Calculated properties

Q: What does DFT (LDA) give for BaSrFe4P3Br3 (space group Amm2) (remark: doubtful: it includes the strain energy of another functional's geometry)?
A: The formation energy referenced to the Amm2 phases of Ba2Fe4P3Br3 and Sr2Fe4P3Br3 is -15.54 meV per atom.